Simulation summary

4H-carborundum, indium incorporated on the carbon sublattice (InC), 4H polytype, hexagonal (h) C site, charge +1, 2 unpaired electrons by GGA-PBEsol (remark: its small supercell probably lowers the symmetry; from a small supercell, whose images affect the defect strongly) -> minimum indium–silicon separation r_min 2.29 Å, In–Si distance (2nd to 4th nearest Si atoms) 2.34 Å